Simulation summary

initially bare TiN(100), then modified (N replaced by O: 1.4 per nm²), recoil ejection of TiO from the surface, kick along the outward normal to the group TiO as a whole with ligands that it shared with its neighbours, which has 4 Ti-N and 4 O-Ti bonds to the surface and whose Ti lies 0.20 Å below the highest atom, 0.71 nm² cell at 0 K, one trajectory after a recoil of 11.17 eV by r2SCAN molecular dynamics -> TiO center-of-mass kinetic energy along the surface normal at 9.22 fs 9.84 eV, TiO center-of-mass kinetic energy along the surface normal at 19.4 fs 7.94 eV, TiO center-of-mass kinetic energy along the surface normal at 30.78 fs 5.46 eV, TiO center-of-mass kinetic energy along the surface normal at 44.48 fs 3.34 eV, TiO center-of-mass kinetic energy along the surface normal at 60.38 fs 2.33 eV, TiO center-of-mass kinetic energy along the surface normal at 82.83 fs 1.38 eV